DFT results

MS2 predicts that the neutral Th vacancy in As4Sc3Th in Pm-3m, no. 221 (32-atom cell) has a density of states within about 0.4 eV of the Fermi level of 0.217 states/eV per atom.
DFT (LDA) predicts that AuNiSn8 in C222, no. 21 has a volume of 22.9 Å³/atom.
DFT (LDA) predicts that a two-dimensional crystal of MoSSe in P63mc, no. 186 (2 layers) has a hole mass (harmonic mean over directions) of 1.061 m_e.
RPBE predicts that a substitutional Fe impurity at the Ni site in NiPdPt2Si4 in Pm, no. 6 (1 in 4) has a density of states within about 0.4 eV of the Fermi level of 0.286 states/eV per atom.
DFT-PBE gives SrAg2 in Imma a density of states within about 0.2 eV of the Fermi level of 0.351 states/eV per atom.
DFT-r2SCAN gives the (110) surface of beta-Mn2V2O7 in C2/m (15.3 Å film) a magnetic moment of 0.91 μB/atom.
DFT-PBEsol gives a substitutional Ga impurity at the Mg site in CdMgTe2 in R3m, no. 160 (under +0.75% of biaxial strain in the (0001) plane ({111} on the underlying cubic axes), 1 in 7) a lattice constant a of 4.613 Å, a lattice constant c of 22.25 Å, a mean distance from the doped site to its 4 nearest neighbours of 2.777 Å and a change in volume per atom of 0.248 %.
DFT-r2SCAN predicts that the (10-10) surface of ZrRu2 in P63/mmc (4.4 Å film) has a work function of 3.77 eV.
DFT-r2SCAN predicts that a neutral O vacancy in a sheet of Bi2OS2 (20-atom cell) has a height between the outermost atoms of 11.13 Å, a mean outward shift of the defect site's first shell of neighbours of 0.009 Å and a largest shift of a host atom of 0.284 Å.
WC gives Co3Al2GeO8 in Imm2 (remark: doubtful) a density of states within about 0.4 eV of the Fermi level of 0.416 states/eV per atom and a spin polarisation near the Fermi level of -2.00 %.
DFT-PBEsol gives Al5As4P in Cm, no. 8 a shortest distance between two atoms of 2.377 Å.
PBE+D3 predicts that a two-dimensional crystal of alpha-OSn (2 layers) has an ionization potential of 4.54 eV. Experimentally, OSn (P4/nmm) has an ionisation energy of 4.65 eV (film, p-type, measured in air, photoelectron spectroscopy in air).